Calculated properties

According to r2SCAN+rVV10, monoclinic PtSnSe3 (C2/m) (shear strain of +3.6% between the [100] and [010] directions) has a mean distance to the nearest neighbour of 2.486 Å, a shortest distance from Se to its first shell of neighbours of 2.459 Å and a longest distance from Se to its first shell of neighbours of 2.585 Å.